Compound, Space group, Case, Method, Remark, Result
La2SbTe3, P4/nmm, "(100) surface, 8.8 Å film", sX-LDA, doubtful: it includes the strain energy of another functional's geometry, surface energy 0.75 J/m²
Zr₂AuGe₂, P4/mbm, "Hf-on-Zr substitution (Hf_Zr), sublattice concentration 1/12", OFR2, -, density of states within about 0.4 eV of the Fermi level 0.415 states/eV per atom
ScMnFe₄, F4̄3m, "Al-on-Fe substitution (Al_Fe), sublattice concentration 1/16", PET-OMat-S (machine-learned potential), -, substitution energy -0.52 eV
NbW3S4Se4, P-6m2, "neutral W-on-Se antisite (site 2 of 2), 36-atom cell", GFN1-xTB (tight binding), doubtful: it relaxed to a cell whose proportions differ from the given one's by over 8%, density of states within about 0.4 eV of the Fermi level 0.436 states/eV per atom
(0 1 0)-oriented CdZn₃S₄ surface, Cm, 5.8 Å thick film, PET-MAD-S 1.6 (machine-learned potential), -, surface energy 0.48 J/m²
Ag₃Cu₂Al, P3m1, "neutral antisite Al on the Cu sublattice (Al_Cu) (site 2 of 2), 24 atoms per supercell", GAM, -, density of states within about 0.4 eV of the Fermi level 0.293 states/eV per atom
Ta₂Nb₂MoP₅, P6̄m2, -, HSE06, -, density of states within about 0.4 eV of the Fermi level 0.233 states/eV per atom
ScZrSnC, P6̄m2, "N-on-C substitution (N_C), sublattice concentration 1/8", r2SCAN, -, substitution energy -2.06 eV
V3Cr5, P4/mmm, "neutral Cr vacancy (next to 9 Cr and 5 V), 32-atom cell, Cr-rich", MS-PBEl, doubtful: it includes the strain energy of another functional's geometry, defect formation energy 3.43 eV
(1 0 0)-oriented MgPt₂Al surface, I4/mmm, 8.2 Å thick film, vdW-DF-cx, -, density of states within about 0.2 eV of the Fermi level 0.368 states/eV per atom
CuGa₂PSeS, C222₁, -, r2SCAN+D3(BJ)-ATM, -, energy of formation -0.60 eV per atom
AgZn₇Ga₄, P3̄m1, -, r2SCAN, -, density of states within about 0.4 eV of the Fermi level 0.257 states/eV per atom
NbRhNi₄, F4̄3m, "Fe-on-Rh substitution (Fe_Rh), sublattice concentration 1/4", r2SCAN, "doubtful: the cells may be in different spin or electronic states, so their differences needn't come from the stated change", density of states within about 0.4 eV of the Fermi level 0.859 states/eV per atom
HfZr4Ag, P4/mmm, "(110) surface, 6.6 Å film", HSE06, doubtful: it includes the strain energy of another functional's geometry, surface energy 1.63 J/m²
Sc₆Al₂N, Fm3̄m, "Ga-on-Al substitution (Ga_Al), sublattice concentration 1/8", OFR2, -, density of states within about 0.4 eV of the Fermi level 0.849 states/eV per atom
Y₂RhSi₂, C2/m, -, WC, -, density of states within about 0.4 eV of the Fermi level 0.641 states/eV per atom